Simulation summary

When the thermal ALD cycle WF₆ → purge → Si₂H₆ → purge for WSi₂ on Si-terminated WSi₂(112) of the tetragonal phase (doses: 10 Pa for 2 s then 100 Pa for 10 s, with 5 s purges) is calculated with a mean-field microkinetic model on r2SCAN+rVV10//rev-vdW-DF2 (worse than guessing on published processes) (remark: this model missed its lab check; some by-products' volatility is assumed; saturation is unsure, as dense layers rebuild the surface; self-limited growth; the amount may depend on the film's assumed reach), the net per-cycle Si growth at 400 °C is 35 atoms/nm² and the net per-cycle W growth at 400 °C is 18 atoms/nm².